Formula; Theory; Remark; Energy of substitutional N relative to the lowest-energy N configuration there [eV]; Energy difference between interstitial N and the most stable state of N there [eV]
N migration in bulk W; r2SCAN; this method missed its lab check; 0.93; 0.00